Computed values

* Al5P2As3 in Cm: r2SCAN+D3(BJ)+SOC (remark: doubtful: it includes the strain energy of another functional's geometry) formation enthalpy -0.65 eV atom⁻¹
* AlAsGeSe in P3m1, no. 156: optB88-vdW conduction-band effective mass 0.10 m0
* LaBiRuAlO$_{6}$ in R3, no. 146: MACE-MPA-0 (machine-learned potential) V/N 12.1 Å^3/atom
* Cd$_{6}$HfO$_{8}$ in Fm$\bar{3}$m, no. 225: r2SCAN+D3(BJ) (remark: doubtful) average ε$_{∞}$ 4.913, n$_{∞}$ (orientational average) 2.216
* full-Heusler TiRu$_{2}$Ge, +1.8% shear strain between [110] and [001]: r²SCAN (remark: without LO-TO splitting) highest optical phonon frequency at Γ 255 cm^-1
* La2AuO2 in I4/mmm: MACE-MPA-0 (machine-learned potential) bulk elastic modulus 72 GPa
* Cs2V2Br5Cl in Amm2: r²SCAN (remark: not the ground state) formation enthalpy -1.79 eV atom⁻¹
* Zr4C3N in Pm-3m: rev-vdW-DF2 V/N 12.9 Å^3/atom
* Ge$_{7}$C in Pmm2, no. 25: HSE V/N 19.8 Å^3/atom
* Pt6SnPb5 in R32, -2.25% biaxial strain in the (0001) plane, other dimensions held: PET-MAD-S 1.6 (machine-learned potential) E$_{strain}$ 15.12 meV per atom, half-trace of the in-plane stress tensor (compression negative) -5.135 GPa
* chalcopyrite MgSnP$_{2}$, +3.6% uniaxial strain along [110]: SevenNet-l3i5 (machine-learned potential) E$_{strain}$ 7.013 meV per atom, axial stress under uniaxial loading (tensile positive) 2.444 GPa
* MgTi5 in P-6m2, at 15 GPa: r²SCAN dilatation ΔV/V -11.61 %
* ZnSiAs$_{2}$ in R3m, no. 160: PET-MAD-S 1.6 (machine-learned potential) V/N 21.8 Å^3/atom
* Zn$_{2}$Ge$_{2}$P$_{2}$SbAs in P1, no. 1: HSE theoretical density 4.891 g/cc, mean distance to the closest neighbouring atom 2.399 angstrom, length of lattice vector a 5.690 angstrom, lattice constant b 5.713 angstrom, lattice constant c 6.844 angstrom, average distance from As to its 4 nearest neighbors 2.478 angstrom
* ScAl$_{5}$N$_{6}$ in P$\bar{4}$m2, no. 115, +0.8% biaxial strain in the (110) plane: MS1 V/N 11.2 Å^3/atom
* Rb$_{2}$I$_{2}$BrCl in Cm, no. 8, +3.38% shear strain between [001] and [010]: DFT-LDA calculated band gap 1.69 eV
* Sr$_{2}$Zn$_{2}$Al in Immm, no. 71: HSE Θ$_{D}$ (elastic) 224.8 K
* SeIBr in P1, no. 1: rVV10 maximum zone-centre vibrational frequency of the computational cell 231.8 cm^-1
* TaNbCo$_{6}$Al$_{4}$ in I4/mmm, no. 139: PET-OMat-S (machine-learned potential) formation enthalpy -0.45 eV atom⁻¹
* MgSc$_{2}$Sn in P4/mmm, no. 123: GGA-PBEsol density of states within about 0.2 eV of the Fermi energy 1.069 states/eV per atom, mean magnitude of the group velocity on the Fermi surface 2.637 10⁵ m/s, Hill shear modulus 41.12 GPa, Hill-averaged Young's modulus 102.6 GPa, C11 120.0 GPa, C12 25.49 GPa
* In6GaAs3Sb4 in Cm, at 4 GPa: GGA-PBEsol lowest optical phonon frequency at Γ (imaginary shown as negative) 23.27 cm^-1
* Ca$_{2}$AgSb in Fm$\bar{3}$m, no. 225: PET-MAD-S 1.6 (machine-learned potential) V/N 26.8 Å^3/atom
* AgIn$_{2}$Sn in Cm, no. 8: PET-OMAD-S (machine-learned potential) (remark: without LO-TO splitting) highest optical phonon frequency at Γ 137 cm^-1
* PbCdSn$_{2}$Se$_{4}$ in P2/m, no. 10: DFT-LDA formation enthalpy -0.42 eV atom⁻¹
* MgCd$_{3}$Se$_{4}$ in Cm, no. 8: r²SCAN Hill shear modulus 15.44 GPa, Hill-averaged Young's modulus 42.09 GPa, maximum zone-centre vibrational frequency of the computational cell 279.9 cm^-1, energy of mixing ΔE$_{mix}$ (reference states: CdSe and MgSe, both in space group P63mc) 2.821 meV per atom, Poisson's ratio from the Hill-averaged bulk and shear moduli 0.363, longitudinal wave speed c$_{L}$ in a polycrystal 3.800 km s⁻¹
* BeZn2Te3 in Imm2: GLLB-SC calculated smallest direct gap 2.822 eV
* NiRhAl$_{2}$ in R3m, no. 160: DFT-LDA density of states within about 0.2 eV of the Fermi energy 0.584 states/eV per atom, mean magnitude of the group velocity on the Fermi surface 4.031 10⁵ m/s
* BaAl$_{2}$O$_{4}$ in Ama2, no. 40, +2% biaxial strain in the (001) plane: SCAN+rVV10 E$_{strain}$ 6.762 meV per atom, half-trace of the in-plane stress tensor (compression negative) 3.812 GPa
* Li2InGaS4 in I-4, at 8 GPa: GGA-PBEsol V/N 18.3 Å^3/atom
* TiNb$_{2}$B$_{4}$ in Immm, no. 71: r²SCAN formation enthalpy -0.95 eV atom⁻¹
* Ba2ScBiO6 in R-3: GGA-PBEsol (remark: doubtful: the cell is unstable against strain in DFT) C11 124.6 GPa, C12 201.8 GPa, C13 82.52 GPa, C33 235.2 GPa, C44 26.32 GPa
* Li$_{2}$AgPSe$_{2}$S$_{2}$ in Fmm2, no. 42: GGA-PBEsol V/N 20.9 Å^3/atom